r²SCAN gives AgBSe2 (C2/m) a lowest optical phonon frequency at Γ (imaginary shown as negative) of 66.04 cm-1. r²SCAN gives CuAlSnSe4 (I-4) a lowest optical phonon frequency at Γ (imaginary shown as negative) of 67.02 cm-1, a κ_l,avg (300 K) of 4.928 W/m·K, a κ_L perpendicular to c at 300 K of 4.388 W/m·K, a κ_ph ∥ c at 300 K of 6.008 W/m·K and a directionally averaged lattice thermal conductivity at 300 K without isotope scattering of 5.008 W/m·K. PBEsol predicts that ordered Mg0.25Zn0.75O (Cmcm) has a lowest optical phonon frequency at Γ (imaginary shown as negative) of 56.42 cm-1, a κ_l,avg (300 K) of 17.99 W/m·K and a directionally averaged lattice thermal conductivity at 300 K without isotope scattering of 18.91 W/m·K. PBEsol gives magnesium germanium nitride (R-3m) ([11-20] axis strained uniaxially by +0.5%) a lowest optical phonon frequency at Γ (imaginary shown as negative) of 209.0 cm-1, a κ_L perpendicular to c at 300 K of 19.09 W/m·K and a directionally averaged lattice thermal conductivity at 300 K without isotope scattering of 18.46 W/m·K. BEEF-vdW predicts that BN (Fmm2) (remark: doubtful: it relaxed to a cell whose proportions differ from the given one's by over 8%) has a lowest optical phonon frequency at Γ (imaginary shown as negative) of 764.3 cm-1. SevenNet-0 (machine-learned potential) gives Tl4AsBi3 (P-43m) a lowest optical phonon frequency at Γ (imaginary shown as negative) of 27.66 cm-1. PBEsol gives BaAgZnGa2 (I-4m2) a lowest optical phonon frequency at Γ (imaginary shown as negative) of 42.79 cm-1. r²SCAN predicts that ordered Ta1.5Nb0.5Rh2In (Amm2) has a lowest optical phonon frequency at Γ (imaginary shown as negative) of 56.71 cm-1.